{"compound": "Cu3TiS4", "space_group": "No. 215", "system": "neutral Cu self-interstitial, 32-atom supercell, referenced to the pure elements", "method": "GAM", "remark": "doubtful: it includes the strain energy of another functional's geometry", "formation energy E_f [eV]": -0.13}
{"compound": "Cu6La2P3", "space_group": "No. 157", "system": "neutral La self-interstitial, 33 atoms per supercell", "method": "r²SCAN", "density of states within about 0.4 eV of the Fermi energy [states/eV per atom]": 0.322}
{"compound": "TiLaNaO4", "space_group": "No. 129", "system": "(100) facet, 5.6 Å thick film", "method": "r²SCAN", "E_vac − E_VBM [eV]": 4.63}
{"compound": "Ni12Pt2FeMn", "space_group": "No. 123", "method": "GGA-PBEsol", "density of states within about 0.4 eV of the Fermi energy [states/eV per atom]": 1.318, "maximum atom-resolved spin moment [μ_B]": 3.224}
{"compound": "PtNbB", "space_group": "No. 63", "system": "Ga substituting for B, 1 out of 10", "method": "r²SCAN", "substitution energy E_sub [eV]": 2.33}
{"compound": "potassium cuprate(III)", "system": "(100)-oriented slab, around 9 Å in thickness", "method": "HSE", "calculated band gap [eV]": 2.47}
{"compound": "Co3Ge2", "space_group": "No. 12", "method": "r²SCAN", "lattice constant a [Å]": 6.678, "b-axis lattice constant [Å]": 3.857, "cell parameter along the c axis [Å]": 4.847, "ρ [g/cc]": 8.567, "average nearest-neighbor distance [Å]": 2.327, "average distance d_avg from Ge to the 8 nearest atoms [Å]": 2.381}
{"compound": "Ga6Sr", "space_group": "No. 125", "system": "(101) facet, 4.8 Å thick film", "method": "HSE", "calculated band gap [eV]": 0.00}
{"compound": "TiHf2Ge2", "space_group": "No. 127", "system": "(101) facet, 9.8 Å thick film", "method": "SG4", "work function φ [eV]": 3.74}
{"compound": "CuBa2O3", "space_group": "No. 71", "system": "Hf substituting for Cu, 1 out of 5", "method": "SevenNet-l3i5 (machine-learned potential)", "substitution energy E_sub [eV]": -4.95}
{"compound": "Zn2Ag3Mg3", "space_group": "No. 71", "system": "(100) facet, 8.3 Å thick film", "method": "HSE", "remark": "doubtful", "density of states within about 0.2 eV of the Fermi energy [states/eV per atom]": 0.190}
{"compound": "ordered Hf0.2Zr0.8N", "space_group": "No. 139", "system": "Ti substituting for Zr (site 1 of 2), doped with 12.5% titanium", "method": "r²SCAN", "density of states within about 0.4 eV of the Fermi energy [states/eV per atom]": 0.335}
{"compound": "keatite (silicon dioxide)", "system": "Yb substituting for Si (site 1 of 2), 1 out of 12", "experimental value": "undoped SiO2 (amorphous, fused silica): band gap = 9.0 eV (298 K)", "method": "HSE", "remark": "doubtful", "calculated largest energy gap near the Fermi level [eV]": 4.333}
{"compound": "InLa4Te3", "space_group": "No. 139", "method": "BLYP", "calculated band gap [eV]": 0.00}
{"compound": "Ga5In2Sb7", "space_group": "No. 1", "system": "Sn substituting for Sb (site 5 of 7), 1 out of 14", "method": "r²SCAN", "lattice constant a [Å]": 4.384, "b-axis lattice constant [Å]": 7.652, "cell parameter along the c axis [Å]": 13.37, "average distance from the dopant site to its 4 nearest neighbors [Å]": 2.641, "lattice volume change on a per-atom basis [%]": -0.071}
{"compound": "Ba2In7Al", "space_group": "C222", "method": "GGA-PBEsol", "density of states within about 0.4 eV of the Fermi energy [states/eV per atom]": 0.303}